Computed values

* K2SnCd2Te4 (potassium tin cadmium telluride) (space group C2/m): PBEsol formation energy -0.6 eV/atom